First-principles data

monoclinic SnGeSe₄ (C2/m, no. 12), two-dimensional crystal, 2-layer
functional: rVV10
ionization potential: 5.80 eV

diamond-cubic germanium (001) surface, H-capped slab of thickness 18.7 Å
functional: rSCAN
ionization potential: 4.67 eV

rhombohedral K₄SeTe (112̄0) surface (R3̄m, no. 166), slab thickness = 5.6 Å
functional: PBEsol+D3(BJ)
ionization potential: 3.61 eV

GeSiN2O (Cc), (010) surface, 5.6 Å film
functional: HSE06@PBE
ionization potential: 7.20 eV

trigonal Al₂BAs₃ (112̄0) surface (P3m1, no. 156), slab thickness = 9.5 Å
functional: DFT-PBEsol
ionization potential: 5.02 eV

GeTe, sheet
functional: vdW-DF-cx
ionization potential: 4.38 eV

tetragonal LiOH (lithium hydroxide) (P4/nmm, no. 129), two-dimensional crystal, 4-layer
functional: r2SCAN+D4
ionization potential: 5.20 eV

CdZnTe2 (R3m), (11-20) surface, 4.4 Å film
functional: HSE06@PBE
ionization potential: 5.84 eV